First-principles data

crystal & symmetry & theory & remark & result \\
\hline
C₄O₆ & P2₁/c, #14 & rVV10 & without LO-TO splitting & top zone-centre optical mode 1841 cm^-1 \\
Fe₄Cs₂Se₃S & Amm2, #38 & optB86b-vdW & - & N(E) within ~0.2 eV of E_F 0.405 states/eV per atom \\
CsK2Al3Bi3H3 & R3 & SevenNet-l3i5 (machine-learned potential) & - & bulk modulus B_0 19 GPa \\
MgBaN₁₂ & F222, #22 & r2SCAN-L & doubtful & hole effective mass (harmonic mean over directions) 2.151 m_e \\